First-principles data

We ran ωB97M-V/SMD//B3LYP-D4 on the aqueous cleavage of the In-O bond of In(OH)F(H2O)-OIn(OH)2(H2O) (a cluster model of In2O3) by acid hydrolysis with H3O⁺ (3 further explicit waters, etchant at 1 mol/L, hydrolysis) (remark: this method missed its lab check; the metal has fewer neighbors than in many solids, so may react far more easily than its film; the metal may hold too few waters; ωB97M-V's barriers on metals are below measured ones; forms with a further bridge, which can be much lower, were left out) and found that its gas-phase electronic energy component of the Gibbs free energy of activation at 25 °C is 80.4 kJ mol⁻¹, its solvation contribution to the Gibbs free energy of activation (implicit solvent, 25 °C) is -23.3 kJ mol⁻¹, its contribution of the zero-point energy change to the free energy of activation at 25 °C is -2.9 kJ mol⁻¹, its thermal enthalpy contribution to the Gibbs free energy of activation at 25 °C is -4.7 kJ mol⁻¹ and its -TΔS term in the Gibbs free energy barrier at 25 °C is 9.3 kJ mol⁻¹.
We ran B2GP-PLYP-D3(BJ)//ωB97X-D3(BJ) on dissociative electron attachment to gas-phase Nb(O)H3 yielding NbH3⁻ + O (remark: not checked against measurements) and found that its thermochemical onset at 0 K is 6.92 eV.
When oxygen vacancy in low-density amorphous InGaZnO4 (5.24 g/cm³) (168-atom supercell, sample 2, E_F at the CBM, referenced to ½O2) is calculated with DD-PBE0 (remark: a learned potential made the glass; not checked against measurements), the formation energy at the most stable site in charge state +2 is 3.36 eV and the formation energy at the most stable site in charge state 0 is 2.19 eV.
When the reaction Hf-N-H* + SiH2I2 → Hf-N-SiH2I* + HI (next cycle's ligand exchange; following N-H* + HfCl4 → N-HfCl3* + HCl and then N-HfCl3* + NH3 → N-HfCl2(NH2)* + HCl and then N-HfCl2(NH2)* + NH3 → N-HfCl(NH2)2* + HCl and then N-HfCl(NH2)2* + NH3 → N-Hf(NH2)3* + HCl; the grafted Hf is bonded to one N and two NH2 of the surface) on β-Si3N4(0001) bearing 6.0 NH2 groups and 6.0 NH groups per nm² (periodic surface cell, 1.50 nm²) is calculated with transition-state theory on r2SCAN+rVV10 (remark: this method missed its lab check on barriers; a higher saddle may lie on the way), the log10 of the rate constant in s⁻¹ from the adsorbed state at 100 °C is -8.9, the log10 of the rate constant in s⁻¹ from the adsorbed state at 200 °C is -4.3, the log10 of the rate constant in s⁻¹ from the adsorbed state at 300 °C is -1.3 and the log10 of the rate constant in s⁻¹ from the adsorbed state at 400 °C is 0.8.
When a Zr–vacancy defect pair (Zr_Hf–V_O) in monoclinic HfO2 (O site, CN = 3 (Hf), d_avg = 2.08 Å, M = 0 μB (q = +2), 1 μB (q = +1)) is calculated with HSE06, the (+1/+2) CTL above the VBM is 3.60 eV and the (+1/+2) CTL below the CBM is 2.12 eV.
We ran ωB97M-V//ωB97X-D3(BJ) on the gas-phase dissociation GaCl2(PH3)⁺ → GaCl(PH3) + Cl⁺ (remark: not checked against measurements) and found that its ΔE of dissociation at 0 K is 8.52 eV.
When a surface O atom (bonded to 3 Ir, and to Zr of the adsorbate; 0.1 Å above the adsorbate-free surface's top heavy atom) beside intact adsorbed ZrCl4 on Ir(111) with a quarter monolayer of O adsorbed at fcc hollows in a (2×2) pattern (at a coverage of 0.98/nm²) is calculated with PBEsol ΔSCF on r2SCAN+rVV10 geometries (remark: its lab check passed, but had no case like this), the O 1s BE (vs. E_F, one-point calibration to experiment) is 530.76 eV.
We ran scalar-relativistic r2SCAN on an isolated pair of neutral Li and Nb atoms (lowest electronic state found) and found that its HOMO energy at 0.35 Å is -4.22 eV, its HOMO energy at 0.4 Å is -3.89 eV, its HOMO energy at 0.45 Å is -3.52 eV, its HOMO energy at 0.5 Å is -3.23 eV, its HOMO energy at 0.6 Å is -4.79 eV and its HOMO energy at 0.7 Å is -4.93 eV.
When the gas-phase ion-pair formation e⁻ + Ru(allyl)I(CO)3 → Ru(allyl)(CO)3⁺ + I⁻ + e⁻ is calculated with r2SCAN-D4//ωB97X-D3(BJ) (remark: not checked against measurements), the thermochemical onset at 0 K is 6.26 eV.
We ran r2SCAN+rVV10 on a gain peak (mostly the antisymmetric deformation of CH3 bonded to Si) in the infrared difference spectrum (after less before, reacting groups only, field normal to the surface, 20 cm-1 line width) of the step Si-H* + SiMe3(NMe2) → Si-SiMe3* + HNMe2 on 4H-SiC(0001), with one H on each top Si atom (1.0 nm² cell) (remark: the product may have lower forms) and found that its harmonic wavenumber is 1463 cm^-1.
When an As–vacancy defect pair (As_Si–V_Si) in Si (charge 0, spin 1/2, about Cs symmetry, nucleus: Si with 4 Si at 2.35 to 2.36 Å, 3.83 Å from the atom with the most spin, mean of 2 alike) is calculated with PBEsol on HSE06 geometries, the net spin within the atom's Voronoi cell is 0.035 electrons.
We ran r2SCAN ΔSCF on the O atom (of those within 4 Å) whose 1s level changes most at an O vacancy holding one H (charge +1) in amorphous Ga-Zn-O with Ga:Zn = 1:1 (remark: not checked against measurements; a learned potential made the glass; some sites include a lasting rearrangement of the glass) and found that its intersite spread in the chemical shift of the O 1s photoelectron binding energy (1σ, 6 sites) is 0.25 eV.
We ran r2SCAN-D4//ωB97X-D3(BJ) on ion-pair production in the gas phase (e + ZrH2Cl → ZrHCl⁺ + H⁻ + e) (remark: not checked against measurements; a structure keeps a stray imaginary mode) and found that its thermochemical onset at 0 K is 9.42 eV.
We ran LC-ωPBE-D3(BJ)/SMD//B3LYP-D4 with no outer waters on the electrochemical reduction of [SnCl2(OH)3(H2O)]⁻(aq) to [SnCl2(OH)]⁻(aq) + 3 H2O by 2 e⁻ and 2 H⁺ (remark: the same calculation in ωB97M-V/SMD missed its lab check; the method's mean absolute error on like measurements is 0.44 V) and found that its standard reduction potential vs. SHE is 0.31 V.
We ran r2SCAN + T-matrix and Boltzmann transport on a N atom occupying an O lattice site in ZnO (defects of charge -1 at 1 × 10²⁰ cm⁻³, no scattering by free electrons or holes) (remark: this method missed its lab check on dopants that give free carriers; the defect's scattering is probably a little low) and found that its average inverse relaxation time for phonon-defect scattering at 1.5 THz is 0.29 ns⁻¹, its average inverse relaxation time for phonon-defect scattering at 2 THz is 0.81 ns⁻¹, its average inverse relaxation time for phonon-defect scattering at 3 THz is 11 ns⁻¹ and its average inverse relaxation time for phonon-defect scattering at 4 THz is 7.3 ns⁻¹.
When aqueous [AgCl3(H2O)]²⁻ (tetrahedral, singlet) is calculated with B3LYP-D4/C-PCM with 12 explicit outer waters, the mean bond length ⟨Ag–Cl⟩ is 2.642 Å, the average Ag–OH₂ bond length is 2.569 Å, the number of hydrogen bonds donated to outer-sphere water molecules is 1 and the number of H-bonds accepted from outer-shell waters is 8.
We ran HSE06 on r2SCAN geometries on an In atom (bonded to 5 O; to 6 O without the defect; 2.43 Å from the defect) at an O vacancy (charge 0; the missing O was bonded to 2 In and 1 Ga; nearest metals Ga at 1.6 Å, In at 1.9 Å, In at 2.4 Å, Ga at 3.0 Å and Ga at 3.4 Å) in amorphous In-Ga-O with In:Ga = 1:2 (remark: such values missed their lab check, which had only other elements; a learned potential made the glass) and found that its indium-115 quadrupolar coupling C_Q is -139 MHz.
We ran r2SCAN+rVV10 on tetragonal (P42/nmc) Hf0.5Zr0.5O2 doped with 9.38 at.% Ge (cation basis) (fully relaxed, single Zr15Hf14Ge3O64 SQS) (remark: the tetragonal cell is distorted, and is tetragonal only on average) and found that its effective coordination number of germanium is 4.0, its average bond length of Ge is 1.789 Å, its effective coordination number of hafnium is 6.4, its average bond length of Hf is 2.125 Å, its effective coordination number of zirconium is 6.4 and its average bond length of Zr is 2.138 Å.
We ran HSE06-D3(BJ)//r2SCAN+rVV10 on the reaction AlCl* + F* + SiCl4(g) → AlCl2* + SiFCl3(g) at a top Al atom (originally bonded to 5 F) on α-AlF3(11-20) (1.39 nm² cell) (remark: not checked against measurements; a state may be metastable) and found that its reaction energy of the ligand uptake step is 0.28 eV.
When tetragonal (P42/nmc) ZrO2 with Si on 6.25% of the cation sites (clamped to the polar phase's (001) plane at +1% biaxial strain, in its own lowest orientation, one quasi-random Zr30Si2O64 cell) is calculated with r2SCAN+rVV10 (remark: the tetragonal cell is distorted, and is tetragonal only on average), the effective coordination number of silicon is 4.0, the average bond length of Si is 1.671 Å, the effective coordination number of zirconium is 6.2, the average bond length of Zr is 2.134 Å, the effective coordination number of oxygen is 2.9 and the average bond length of O is 2.076 Å.
We ran r²SCAN on As in an interstitial position in MgAl2O4 spinel and found that its Bader charge of the As atom in charge state +5 is 2.91 e, its Bader charge of the As atom in charge state +3 is 1.75 e, its Bader charge of the As atom in charge state +2 is 1.10 e, its Bader charge of the As atom in charge state +1 is 0.50 e, its Bader charge of the As atom in charge state 0 is -0.17 e and its Bader charge of the As atom in charge state -1 is -0.84 e.
We ran r²SCAN on an O atom (bonded to 3 In and 1 Zn; 2.80 Å from the defect) at interstitial H (charge -1; as a hydroxyl; nearest metals In at 2.5 Å, In at 2.6 Å, In at 2.6 Å, In at 2.7 Å and Zn at 3.4 Å) in amorphous 5:1:3 indium-gallium-zinc oxide (remark: such values missed their lab check; a learned potential made the glass; it may ionize in a larger cell; metals trap two of the electrons, and in HSE06 such forms are almost never as stable as charge +1; includes a lasting rearrangement of the glass) and found that its ¹⁷O quadrupole coupling C_Q (eQV_zz/h) is -2.38 MHz and its electric field gradient asymmetry parameter is 0.57.
When gaseous HfCl3(NHMe) (name: trichloro(methylamido)hafnium) is calculated with B2GP-PLYP-D3(BJ)//ωB97X-D3(BJ) (remark: not checked against measurements), the vertical ionization energy is 9.68 eV, the adiabatic ionization potential is 9.06 eV, the electron affinity at the fixed neutral geometry is -0.10 eV, the adiabatic electron affinity E_ea is 0.56 eV and the VDE (anion) is 1.96 eV.
We ran rev-vdW-DF2 on dissociation of adsorbed Si2H6 into 2 adsorbed SiH3 on Ru(0001) at an O precoverage of 5.9 nm⁻² (cell cross-section 1.02 nm^2) (remark: this method missed its lab check on clean surfaces' barriers) and found that its reverse activation barrier from the separately adsorbed products is 0.71 eV and its apparent activation energy relative to the gas-phase reactant is -3.42 eV.